DFT results

## La3YLu2Se3S3 (Cm, No. 8)
PET-OMAD-S (machine-learned potential) results
formation energy: -1.9 eV per atom

## TiMo2AlC2 (P6_3/mmc, No. 194)
PBEsol results
near-Fermi-level density of states (DOS, window half-width ≈ 0.4 eV): 0.437 states/eV per atom
Hill shear modulus: 139.7 GPa
isotropic Young's modulus in the Voigt–Reuss–Hill (VRH) scheme: 349.6 GPa
second-order elastic constant C11: 410.5 GPa
second-order elastic constant C12: 158.4 GPa
second-order elastic constant C13: 145.9 GPa